With rev-vdW-DF2//r2SCAN+rVV10, we obtain for the reaction [C6H4N3]* + MoCl5 → Cl* + [C6H4N3]MoCl4 at a full inhibitor layer of benzotriazole (bound by benzotriazole + OH* → C6H4N3* + H2O; 2.1 per nm²) on amorphous SiO2 with 4.1 OH per nm² (1.45 nm² cell) (remark: not checked against measurements; from a constrained structure, not a true saddle; one patch of a glass that a learned potential made; the slab has a lower form) a ΔETS (vs. separated reactants) of 1.17 eV and an activation barrier from the adsorbed state of 1.95 eV.

Calculations on adsorption structure of B₂H₆ on bare, non-hydroxylated β-Ga₂O₃(010) (coverage 0.73 per nm², reacted: split into B2H5 (on O) and H (on Ga), 1 B-H bond opened) with r2SCAN+rVV10 (remark: not checked against measurements; the surface is metastable, as it has a lower form; other products may be lower) yield an E_ads for reactive adsorption from the gas phase (negative if exothermic) of -2.62 eV.

Calculations on an O vacancy (charge +1; the missing O was bonded to 2 In and 1 Zn; nearest metals Zn at 1.7 Å, In at 2.1 Å, In at 2.1 Å, Zn at 2.9 Å and Zn at 3.2 Å) in amorphous In-Zn oxide (In:Zn = 1:2) with r2SCAN (remark: not checked against measurements; a learned potential made the glass; this form is never the stable one in HSE06) yield an In, Ga and H hyperfine-induced ESR width (SD of the full spectrum about its centre) of 69.7 mT, a standard deviation of the full EPR spectrum due to In, Ga and H hyperfine splittings excluding the largest-contributing nucleus of 13.0 mT and a normalized participation ratio of the spin density (~160-atom cell) of 0.095.

Calculations on the reaction Ru(C6H6)(chd)(g) + 12 NH3(g) → Ru(s) + 12 HCN(g) + 19 H2(g) (chd: 1,3-cyclohexadiene) with r2SCAN+rVV10//rev-vdW-DF2 (remark: this method missed its lab check, putting depositions too far uphill) yield a reaction energy (electronic) of 27.60 eV, a ΔG_rxn (200 °C, each gas at 1 bar) of 11.51 eV, a ΔG_rxn (300 °C, each gas at 1 bar) of 9.07 eV and a ΔG_rxn (400 °C, each gas at 1 bar) of 6.58 eV.

Calculations on initially bare β-Si3N4(10-10), after replacing 2 N by 3 O at 1.5 places per nm² (1.32 nm² cell) with r2SCAN+rVV10 (remark: a rebuilt layer, which a real surface needn't reach) yield a shift of the vacuum level from the unmodified surface, relative to the potential deep in the slab of -0.39 eV.

With DD-RSH-CAM, we obtain for O on S's site in zinc-blende CdS (space group F-43m) a d_min(O–S), q = +2 of 1.64 Å, a distance of the O atom from the lattice site, charge +2 of 1.36 Å, a d_min(O–Cd), q = 0 of 2.25 Å and a distance of the O atom from the lattice site, charge 0 of 0.01 Å.

With ωB97M(2)//PBE0-D3(BJ), we obtain for the gas-phase reaction In(Me-amd)3 → In(Me-amd)2 + Me-amd (Me-amd: N,N'-dimethylacetamidinato) (remark: not checked against measurements) a bond-breaking enthalpy at 298 K of 332.9 kJ mol⁻¹.

With scalar-relativistic CCSD(T), we obtain for a two-atom system of uncharged Al and Rh in free space (state: lowest found, energy reference: free atoms) (remark: not checked against measurements) a potential energy of interaction with the atoms 1.1 Å apart of 57.86 eV, a potential energy of interaction with the atoms 1.2 Å apart of 34.68 eV, a potential energy of interaction with the atoms 1.3 Å apart of 20.30 eV, a potential energy of interaction with the atoms 1.4 Å apart of 11.31 eV, a potential energy of interaction with the atoms 1.5 Å apart of 5.618 eV and a potential energy of interaction with the atoms 1.6 Å apart of 1.999 eV.

Calculations on the etch step *GaCl + HCl(g) → *GaCl-Cl + H (on 1 N) (HCl splitting its H-Cl bond) on GaN(0001), with three Cl for every four top Ga atoms (N site with initial N–Ga bond lengths of 1.93, 1.94, 1.95 and 1.98 Å, cell area 1.05 nm²) with r2SCAN+rVV10 (remark: the polar slab has an unscreened field; the saddle covers only a later part of the step) yield a qTS(N) of the reacting atom (Bader) of -1.59 e, a qTS(Ga) of the reacting atom (Bader) of 1.67 e, a qTS(Cl) of the reacting atom (Bader) of -0.49 e and a qTS(H) of the reacting atom (Bader) of 0.38 e.

With ωB97X-D3(BJ), we obtain for the gas-phase protolysis Rh(cod)Cp + HCOOH → Rh(HCOO)(cod) + CpH (cod: 1,5-cyclooctadiene) a distance between the Rh and C atoms of the reacting bond in the first reactant of 2.22 Å, a Mayer bond order of the reacting Rh-C bond in the first reactant of 1.81, a Hirshfeld partial charge on the Rh atom of the first reactant of 0.35 e, a length of the reacting H–O bond in the second reactant of 0.97 Å and a MBO(H–O) for the reacting bond in the second reactant of 0.95.

Calculations on gaseous RuMe(CO)⁻ (triplet, anion of: carbonyl(methyl)ruthenium) with B2GP-PLYP-D3(BJ)//ωB97X-D3(BJ) (remark: a ground state's spin is unsure) yield a ΔE_elec(singlet − triplet) of -0.23 eV.

Calculations on (cyclopentadienyl)indium adsorbed on bare TiN(100) (1.16 nm² cell) with transition-state theory on r2SCAN+rVV10 (remark: not checked against measurements; its electronic state is in doubt) yield an Arrhenius activation energy for molecular desorption (250 °C) of 0.67 eV, a log10(ν_des / s⁻¹) for desorption of the intact molecule at 250 °C of 16.0, a log10 of the molecular desorption rate constant in s⁻¹ at 150 °C of 8.0, a log10 of the molecular desorption rate constant in s⁻¹ at 250 °C of 9.5, a log10 of the molecular desorption rate constant in s⁻¹ at 350 °C of 10.5 and a log10 of the molecular desorption rate constant in s⁻¹ at 450 °C of 11.3.

With r2SCAN, we obtain for interstitial F at the Σ5 (210)[001] symmetric tilt grain boundary in RuAl with the CsCl structure (lowest-energy site, one solute atom per 1.19 nm²) a distance from the F solute to the nearest Al atom of 1.98 Å, a distance from the F solute to the nearest Ru atom of 2.47 Å, a F solute charge from Bader analysis of -1.03 e and a Voronoi cell volume of the F solute of 10.4 Å^3.

Calculations on gaseous SnF(dmamp) (name: (1-dimethylamino-2-methyl-2-propoxo)fluorotin) with ωB97M-V//ωB97X-D3(BJ) yield a cation relaxation energy (E_relaxed − E_neutral geometry) of -0.47 eV.

With ωB97M(2)//PBE0-D3(BJ), we obtain for the gas-phase reaction Hf(OMe)4 + H2O → Hf(OH)(OMe)3 + MeOH (remark: not checked against measurements; the saddle lies below the separated products; the reactants first form a complex; the barrier from the reactants' complex may be much higher) a ΔH‡ (298 K), one step, relative to separated reactants of -7.6 kJ mol⁻¹.

Calculations on the gas-phase dissociation MoCp2Cl⁻ → MoCpCl + Cp⁻ with ωB97M-V//ωB97X-D3(BJ) (remark: not checked against measurements) yield a dissociation energy D_0 of 2.87 eV.

Calculations on Mo(CH2CCH2) adsorbed on Mo(321) with rev-vdW-DF2 (remark: this method missed its lab check) yield a formation energy referenced to solid Mo and gas-phase CH₄ and H₂ of 2.18 eV.

With HSE06 on r2SCAN geometries, we obtain for R3m-phase InGaZnO₄ doped on the In site at Ce/(Ce + In) = 25 at.% (3.1×10²¹ Ce atoms/cm³) (host crystal with unmixed Ga and Zn layers at its undoped r2SCAN lattice constants, regularly spaced neutral dopants, without spin-orbit effects) (remark: not checked against measurements) a ΔEV on doping (host-core aligned) of -0.020 eV, a Bloch character retained by the valence band edge of 94 %, a Ce character of the VBM of 0.6 %, a minority-minus-majority spin splitting of the valence band maximum (VBM) of 0.002 eV, an energy shift of the bottom of the conduction band on doping, with the cores of the host atoms lined up of 0.342 eV and a spectral weight retained by the conduction band edge of 88 %.

Calculations on breakdown of Al(C₂H₅)₂ already adsorbed on Al/Ir-terminated IrAl(110) into Al(C₂H₅)* and C₂H₅* with r2SCAN+rVV10//rev-vdW-DF2 (remark: this method puts whole depositions too far uphill) yield a reaction energy at infinite separation of the adsorbed species of -0.32 eV.

Calculations on an O atom (bonded to 2 Si at 1.63 to 1.65 Å with an angle of 129°; 1.6 Å from the defect's centre; 0.4 Å into the amorphous SiO2 from the interface) at a regular Si-Si bond with added 2 H (charge 0; 0.6 Å into the Si from the interface) in a stack of SiO₂ film on the Si(001) substrate in model 3 with PBEsol ΔSCF on HSE06 geometries (remark: atoms' shifts narrowly missed their lab check; one small model of the interface; atoms move off their sites; a lower structure may be missing) yield an O 1s binding energy shift relative to the average inside the defect-free amorphous SiO₂ of -0.84 eV, an initial-state contribution to the O 1s core-level shift relative to the mean line position inside defect-free amorphous SiO₂ of -0.02 eV and an O 1s binding energy shift arising from final-state effects, relative to the average line inside the amorphous SiO₂ in the absence of the defect of -0.82 eV.

With r2SCAN, we obtain for Na on C's site in C (space group Fd-3m) (in its lowest form at each charge) (remark: the spin is unsure) a (−1/0) thermodynamic transition level above the valence band edge of 2.80 eV, a d(ET − EV)/dp, 0/-1 level of 1 meV/GPa and a pressure dependence of the (0/-1) level depth below EC, d(EC − ET)/dP of 4 meV/GPa.

Calculations on O–Si bond scission of SiO* to O* + Si* over the Al/Sc termination of Al₃Sc(111) with rev-vdW-DF2 (remark: this method missed its lab check) yield a reaction barrier measured from the adsorbed reactant of 0.11 eV and an energy of the activated complex relative to the reactant in the gas phase of -2.49 eV.

With r2SCAN-D4//ωB97X-D3(BJ), we obtain for the gas-phase dissociative ionization e⁻ + HfF2 → HfF⁺ + F + 2 e⁻ (remark: not checked against measurements; the spin-orbit correction may lower a closed shell slightly too much) a thermochemical reaction threshold ΔE(0 K) of 13.87 eV.

With LAK on r2SCAN geometries, we obtain for an H atom (neighbours Ga at 1.56 Å (which has 3 O); nearest O at 2.61 and 2.61 Å) at interstitial H (charge -1; as H on metal; nearest metals Ga at 1.6 Å, Zn at 2.6 Å, Zn at 2.9 Å, Zn at 3.0 Å and Zn at 3.0 Å) in amorphous phase of In-Ga-Zn-O with 1:1:4 cation stoichiometry (remark: such values missed their lab check, which had only other elements; a learned potential made the glass; usually not the lowest form at this charge) a ²H quadrupolar coupling constant (C_Q) of 0.075 MHz and an asymmetry ηQ of the quadrupole coupling tensor of 0.00.

With scalar-relativistic r2SCAN, we obtain for a two-atom system of uncharged N and Ne in free space (state: lowest found, energy reference: free atoms) (remark: not checked against measurements) a potential energy of interaction with the atoms 1.3 Å apart of 5.855 eV, a potential energy of interaction with the atoms 1.4 Å apart of 4.796 eV, a potential energy of interaction with the atoms 1.5 Å apart of 3.968 eV, a potential energy of interaction with the atoms 1.6 Å apart of 2.717 eV, a potential energy of interaction with the atoms 1.8 Å apart of 1.251 eV and a potential energy of interaction with the atoms 2 Å apart of 0.560 eV.

With r2SCAN+rVV10, we obtain for the reaction 1/2 H2(g) → H(surface) on H-covered Ir(111) at a coverage of 23.6 H atoms/nm², starting from the clean surface (surface area of 0.76 nm² per cell) (remark: this method missed its lab check) an integral reaction energy at this coverage, averaged from zero coverage of -0.41 eV and a mean energy of reaction for raising the coverage from 15.7 per nm² to this value of -0.33 eV.

Calculations on a freestanding 1.27-nm-diameter nanowire oriented along the [111] direction of cubic aluminum (Al) (space group Fm3̄m, #225) (55-atom repeat unit, axial transport at 300 K) with PBEsol on rescaled r2SCAN geometries (remark: not checked against measurements) yield a ballistic conductance Gb with EF shifted by -0.2 eV of 11.5 G₀, a ballistic conductance Gb with EF shifted by -0.1 eV of 11.4 G₀, a ballistic conductance Gb with EF shifted by +0.1 eV of 11.7 G₀ and a ballistic conductance Gb with EF shifted by +0.2 eV of 14.4 G₀.

With HSE06 (relaxed in HSE06), we obtain for one added water molecule (whole or as two hydroxyls) in amorphous In-Zn oxide (In:Zn = 1:3) (at a site beside a void where it rests at charge 0 as two hydroxyls, with O bonded to Zn at 2.00 Å, Zn at 2.20 Å, In at 2.30 Å, and O bonded to Zn at 2.04 Å, Zn at 2.15 Å, Zn at 2.19 Å) (remark: a learned potential made the glass; not checked against measurements, and a related check on crystals missed; one site in one model; includes a lasting rearrangement of the glass) an energy of the hydroxyl pair with respect to the undissociated molecule of -0.09 eV.

Calculations on interstitial hydrogen in amorphous InGaZnO₄ (168-atom cell, configuration 4, Fermi energy at the conduction band edge, ½H₂ reference) with HISS (remark: a learned potential made the glass; not checked against measurements; includes a lasting rearrangement of the glass) yield an energy of formation at the most favourable site as a hydroxyl group with two neighbouring trapped electrons (charge -1) of -0.03 eV.

With PBEsol, we obtain for a freestanding 1.26-nm-diameter nanowire oriented along the [111] direction of cubic cobalt aluminide (CoAl) (space group Pm3̄m, #221) (wire stoichiometry Al₂₇Co₂₇, 54 atoms in the 1D unit cell) an average change in bond distances from the unrelaxed bulk cut to the optimized geometry of -0.6 % and a maximum internuclear distance across the wire of 11.4 Å.

With LAK, we obtain for hexagonal Au1 Li1 Sn1 (space group P6₃/mmc, #194) (r2SCAN lattice parameters and atomic positions) a G/A (ballistic) across (0001) of 0.625 ×10¹⁵ S/m², a G/A (ballistic) across (101̄0) of 0.485 ×10¹⁵ S/m², a G/A (ballistic) across (112̄0) of 0.485 ×10¹⁵ S/m² and a G/A (ballistic) across (101̄1) of 0.574 ×10¹⁵ S/m².

With DD-r2SCAN, we obtain for Na_{Mg}-v_{O} in magnesium oxide (MgO) (ground-state configuration in each charge state) (remark: not checked against measurements) a lowest of the three principal elastic dipole components, charge -1, Fermi level pinned to the VBM (positive = lattice dilation) of 6.6 eV, an intermediate principal value of the elastic dipole tensor (positive = expansive) for charge state -1, Fermi level at the VBM of 9.0 eV and a largest principal value of the elastic dipole tensor in charge state -1 with the Fermi level at the VBM (positive for lattice expansion) of 9.0 eV.